First-principles data

DFT-PBEsol run on trigonal Cu3In2AlO6 in P-3m1, No. 164, -1% (10-10) biaxial strain finished: lattice constant c = 17.16 Å, density = 6.110 g/cm³, mean distance to the nearest neighbour = 1.888 Å, shortest distance from O to its first shell of neighbours = 1.818 Å, longest distance from O to its first shell of neighbours = 2.043 Å, strain normal to the (10-10) plane = 1.117 %
DFT (r2SCAN) run on Ni4Sn3Si in Pm, +3% biaxial strain in the (010) plane, other dimensions held finished: mean distance to the nearest neighbour = 2.445 Å, shortest distance from Si to its first shell of neighbours = 2.260 Å, longest distance from Si to its first shell of neighbours = 2.475 Å
PET-OMAD-S (machine-learned potential) run on hexagonal IrRhAl6 in P-6m2, No. 187 finished: shear modulus (Hill average) = 45.28 GPa, Young's modulus (Hill average) = 123.9 GPa, elastic constant C11 = 235.0 GPa, elastic constant C12 = 151.6 GPa, elastic constant C13 = 98.09 GPa, elastic constant C33 = 247.8 GPa
PET-OMat-S (machine-learned potential) run on MgMn2Se3 in Cmcm finished: bulk modulus = 44 GPa